Crystal & Space group & Case & Functional & Result \\
\hline
hexagonal beryllium selenide & P6$_3$/mmc, hexagonal & - & HSE & formation energy per atom -0.39 eV atom⁻¹ \\
trigonal Zr$_{24}$Ti$_8$InPb$_{18}$C$_{16}$As & P3m1, trigonal & - & r²SCAN & total magnetic moment per atom 0.00 μB per atom \\
Hf2Ti6C3N4 & P4332 & - & r²SCAN & total magnetic moment per atom 0.00 μB per atom \\
Pt3Au3Zn2Al4 & P-3m1 & - & revTPSS & total magnetic moment per atom 0.00 μB per atom \\
hexagonal Sc$_2$ZrN & P6$_3$/mmc, hexagonal & - & r²SCAN & formation energy per atom -1.03 eV atom⁻¹ \\
monoclinic Pd$_7$B$_4$ & C2/c, monoclinic & - & r²SCAN & mass density 9.69 g/cm3; energy above the lowest-energy combination of other phases 76 meV atom⁻¹; energy of cohesion 5.03 eV atom⁻¹; Fermi-level density of states 0.24 per eV per atom \\
rhombohedral SrAcS$_2$ & R$\bar{3}$m, rhombohedral & - & r²SCAN & total magnetic moment per atom 0.00 μB per atom \\
tetragonal Hf$_2$Ni & I4/mcm, tetragonal & (112) facet, spin-unpolarized & r²SCAN & workfunction 3.78 eV \\